We ran r2SCAN+D3(BJ) on a sheet of AsSeCl in P3m1 (1 layer) (remark: doubtful) and found that its electron affinity is 4.07 eV.
When a (10-10)-oriented beta2-Na2ThF6 surface (film thickness 10.4 Å) is calculated with OFR2, the electron affinity is 1.18 eV.
When a two-dimensional structure of InClBr2 in C2 (layer number N = 1) is calculated with r2SCAN+D3(BJ), the electron affinity is 4.00 eV.
When the (11-20) surface of BaCu2Se2 in P-3m1 (6.3 Å film) is calculated with PBEsol+D3, the electron affinity is 2.58 eV.
We ran r2SCAN+rVV10 on the (010) surface of Pb3TeO4I2 in Amm2 (8.6 Å film) and found that its electron affinity is 4.73 eV.
When a (100)-oriented Cu2InAlTe4 surface in I-42m (film thickness 9.1 Å) is calculated with optPBE-vdW, the electron affinity is 4.08 eV.
We ran HSE06 on the (010) surface of MgZnTe2 in Pna21 (4.4 Å film) and found that its electron affinity is 2.67 eV.
When a (010)-oriented CdHg2Zn2Se5 surface in Imm2 (film thickness 8.3 Å) is calculated with r2SCAN, the electron affinity is 4.45 eV.
We ran r2SCAN on a (11-20)-oriented ScSH surface in P-6m2 (film thickness 6.9 Å) and found that its electron affinity is 3.70 eV.
We ran vdW-DF3-opt2 on a two-dimensional structure of MgAu2F8 in C2/m (layer number N = 1) and found that its electron affinity is 6.28 eV.
We ran TASK on a (11-20)-oriented Ti2Fe3Sb2 surface in R3m (film thickness 10.4 Å) and found that its electron affinity is 3.54 eV.
We ran HSEsol on a sheet of InAlSe3 (remark: doubtful) and found that its electron affinity is 5.01 eV.